Calculated properties

Calculations on Sr₆N₂OF₃ in C2/m, No. 12 with AM05 yield a ΔE_f of -2.29 eV per atom.
With PBEsol, we obtain for YZrBi in I4/mmm a volume per atom of 25.5 A^3/atom.